DFT results

DFT (PBEsol) gives cubic NiPd2In in F-43m (under an applied pressure of 6 GPa) a density of electronic states g(E) within roughly 0.2 eV on either side of the Fermi level of 0.504 states/eV per atom and a ⟨vF⟩ of 5.277 10⁵ m/s.

DFT (PBEsol) predicts that tetragonal NaPb in P4/mmm has a density of electronic states g(E) within roughly 0.2 eV on either side of the Fermi level of 0.460 states/eV per atom, a ⟨vF⟩ of 10.50 10⁵ m/s, a Hill shear modulus of 14.73 GPa, a Young's modulus (Voigt–Reuss–Hill average) of 37.59 GPa, an elastic stiffness c11 of 58.02 GPa and an elastic stiffness c12 of 15.79 GPa.